First-principles data

[r2SCAN+rVV10] H-terminated Ge(100)-(2×1) (one H per dimer atom), etch step (*Ge)2(*GeH)Ge(OH) + H2O(g) → (*Ge)2Ge(OH)2 + *GeH2 (H2O breaking the Ge-Ge dimer bond), simulation cell of 1.28 nm² (remark: not checked against measurements): energy of adsorption before reaction (negative = favourable) = -0.50 eV, reaction energy from separated reactants to product = -0.26 eV
[HSE06-D3(BJ)//r2SCAN+rVV10] Si(001)-(2×1):H surface, apart from the reacting sites, reaction GeH3SiH3(g) → GeH2SiH3* + H* (dissociative adsorption) at neighbouring atoms of two dimers in one row (bare Si and bare Si), A = 2.36 nm² per surface cell (remark: not checked against measurements): ΔE_ads before reaction (negative if bound) = -0.62 eV, reaction energy relative to the separated reactants = -2.95 eV
[rev-vdW-DF2//r2SCAN+rVV10] hydroxylated HfO2(-111) (monoclinic) with 2.3 terminal OH, 2.3 bridging OH and 2.3 H2O per square nanometre, reaction O-H* + GaMe3 → O-GaMe2* + CH4 (first ligand exchange), A = 1.31 nm² per surface cell (remark: not checked against measurements; other bonds change too): ΔE_ads before reaction (negative if bound) = -0.78 eV
[r2SCAN+rVV10] (010) surface of fluorinated β-Ga2O3, 11.6 F atoms/nm², ligand transfer F* + PCl3 → Cl* + PFCl2, which hands Cl to a top Ga atom (originally bonded to 3 F and 2 O), surface area of 1.37 nm² per cell (remark: not checked against measurements; the surface is metastable, as it has a lower form): adsorption energy of the reactant in the initial state, negative when bound = -0.86 eV, energy of the separated products relative to the separated reactants = -0.54 eV, E(adsorbed products) − E(separated reactants) = -1.16 eV, desorption energy (E_des) of the gas-phase product = 0.63 eV, ΔE_rxn (separated reactants → separated products, lowest-energy surface configuration found) = -0.69 eV
[rev-vdW-DF2//r2SCAN+rVV10] amorphous SiO2 with 4.1 F/nm², ligand transfer F* + SiHCl(CH3)2 → H* + SiFCl(CH3)2, which hands H to a top Si atom (originally bonded to 3 O and 1 F), surface area of 1.45 nm² per cell (remark: not checked against measurements; one patch of a glass that a learned potential made; the surface is metastable, as it has a lower form): adsorption energy of the reactant in the initial state, negative when bound = -0.41 eV, energy of the separated products relative to the separated reactants = -0.06 eV, E(adsorbed products) − E(separated reactants) = -0.34 eV, desorption energy (E_des) of the gas-phase product = 0.28 eV
[rev-vdW-DF2//r2SCAN+rVV10] clean AlN (10-10), reaction Mg(C5H5)2(g) → MgC5H5* + C5H5* (dissociative adsorption; MgC5H5 goes to the Al atom and C5H5 to the N atom) at two top atoms that face each other across a trough (bare Al and bare N), A = 1.23 nm² per surface cell (remark: not checked against measurements): ΔE_ads before reaction (negative if bound) = -3.23 eV, reaction energy for the lowest-energy site found, from separated reactants to product = -0.25 eV
[rev-vdW-DF2//r2SCAN+rVV10] clean (001)-oriented β-Mo2N slab, etch step CH3F(g) → CH3 (on 1 Mo) + F (on 1 Mo) (CH3F breaking its C-F bond), surface area of 1.44 nm² per cell (remark: not checked against measurements; its electronic state is in doubt; r2SCAN+rVV10's magnetism here may be an artefact; the surface is metastable, as it has a lower form): adsorption energy of the reactant in the initial state, negative when bound = -0.44 eV, reaction energy from the separated reactants to the product = -2.17 eV
[rev-vdW-DF2//r2SCAN+rVV10] GaAs(001)-c(4×4)α, otherwise clean, reaction AsH2C(CH3)3(g) + CH3* → AsHC(CH3)3* + CH4(g) (exchange with a surface group; the molecule's H atom bonds to the surface group's C atom, and the rest of the molecule stays on the surface) at a surface Ga atom, H-capped neighbouring As, middle dimer of the block, lateral cell 1.28 nm² (remark: not checked against measurements): ΔE_ads before reaction (negative if bound) = -0.78 eV, reaction energy with both reactants and products at infinite separation = -0.25 eV, reaction energy excluding product desorption (separated reactants to adsorbed products) = -0.39 eV, E_des of the gaseous product = 0.14 eV
[HSE06-D3(BJ)//r2SCAN+rVV10 with a CCSD(T) cluster correction] Si-H/NH-terminated β-Si3N4(0001) at 6.0 and 6.0 nm⁻² respectively, etch step (*N)2(*NH)SiH + HCl(g) → (*N)2(*NH)SiCl + H2(g) (HCl replacing H), simulation cell of 1.50 nm² (remark: not checked against measurements): energy of adsorption before reaction (negative = favourable) = -0.25 eV, E_rxn (non-interacting products minus non-interacting reactants) = -0.94 eV, final-state energy relative to the separated reactants (products still adsorbed) = -1.02 eV, desorption energy of the gas-phase product = 0.08 eV
[RPBE//r2SCAN+rVV10] uncovered Pt(111) surface, reaction WCl5 → WCl4* + Cl* (dissociative adsorption), A = 1.07 nm² per surface cell (remark: not checked against measurements; its electronic state is in doubt): ΔE_ads before reaction (negative if bound) = -0.17 eV, reaction energy relative to the separated reactants = -0.75 eV, reaction energy for the lowest-energy site found, from separated reactants to product = -0.78 eV
[RPBE//r2SCAN+rVV10] bare InP(110), reaction PH2C(CH3)3(g) → PHC(CH3)3* + H* (dissociative adsorption; PHC(CH3)3 goes to the In atom and H to the P atom) at two top atoms that face each other across a trough (bare In and bare P), in-plane supercell area of 1.47 nm² (remark: not checked against measurements): pre-reaction adsorption energy (negative = energetically favorable) = -0.29 eV, reaction energy relative to the separated reactants = 0.21 eV
[rev-vdW-DF2//r2SCAN+rVV10] OH-terminated α-Al2O3(0001) with a bridging-OH coverage of 15.3 per nm², reaction (O)2AlEt* + H2O → (O)2Al(OH)* + C2H6 (co-reactant's ligand exchange; following O-H* + AlEt3 → O-AlEt2* + C2H6 and then O-H* + O-AlEt2* → (O)2AlEt* + C2H6; the grafted Al is bonded to two O and one OH of the surface), A = 1.37 nm² per surface cell (remark: not checked against measurements): ΔE_ads before reaction (negative if bound) = -0.62 eV, reaction energy with both reactants and products at infinite separation = -1.50 eV, reaction energy excluding product desorption (separated reactants to adsorbed products) = -1.73 eV, E_des of the gaseous product = 0.22 eV